Calculated properties

1. monoclinic CdSe2Te3Zn4 (Cm), neutral selenium vacancy defect (next to 1 Cd and 3 Zn), 30-atom cell, from the pure elements: LDA (remark: doubtful: it includes the strain energy of another functional's geometry) energy of formation 3.20 eV
2. tetragonal Au4Ge3Sr2Zn (P-4m2), neutral germanium vacancy defect (4-fold site), 30-atom cell, from the pure elements: r2SCAN energy of formation 1.11 eV
3. tetragonal LaPt2Zn2 (P4/mmm), neutral lanthanum vacancy defect, 30-atom cell, from the pure elements: MACE-MPA-0 (machine-learned potential) energy of formation 3.95 eV
4. cubic AsMgPt (F-43m), neutral magnesium-on-platinum antisite defect, 48-atom cell, from the pure elements: PET-OMAD-S (machine-learned potential) energy of formation 1.16 eV